Computed values

Calculations on Y4InAsTe2 (P2/m) with r2SCAN+rVV10 yield an ε1 at 633 nm of 4.5 and an Im(ε) at 633 nm of 8.6.

With DFT-r2SCAN, we obtain for SrAuGe (Pmmm) an ε1 at 633 nm of -3.0 and an Im(ε) at 633 nm of 14.

Calculations on ordered CaIn0.5Al0.5 (P4/mmm, #123) with DFT-r2SCAN yield an ε1 at 633 nm of -8.3 and an Im(ε) at 633 nm of 15.

With DFT-r2SCAN, we obtain for Sn3Zn3Sc2 (Pmmm, #47) an ε1 at 633 nm of -10 and an Im(ε) at 633 nm of 32.

Calculations on InAg2Ca4 (P6_3/mmc, #194) with DFT-r2SCAN yield an ε1 at 633 nm of -9.9 and an Im(ε) at 633 nm of 8.0.

Calculations on TbZnSn (P63/mmc) with DFT-r2SCAN yield an ε1 at 633 nm of 4.0 and an Im(ε) at 633 nm of 28.

With DFT-r2SCAN, we obtain for SnGaY (P3m1, #156) an ε1 at 633 nm of 5.4 and an Im(ε) at 633 nm of 21.

Calculations on ordered AgTe0.5Se1.5 (Immm, #71) with DFT-r2SCAN yield an ε1 at 633 nm of 1.2 and an Im(ε) at 633 nm of 32.

Calculations on Mg4In5Al (P4/mmm) with DFT-r2SCAN yield an ε1 at 633 nm of -40 and an Im(ε) at 633 nm of 29.

Calculations on AuNi4Er (F-43m, #216) with DFT-r2SCAN yield an ε1 at 633 nm of -11 and an Im(ε) at 633 nm of 25.

Calculations on Ag2PdF (P4/mmm, #123) with DFT-r2SCAN yield an ε1 at 633 nm of 2.4 and an Im(ε) at 633 nm of 9.9.

With DFT-r2SCAN, we obtain for Rh3S8 (R-3) an ε1 at 633 nm of 14 and an Im(ε) at 633 nm of 18.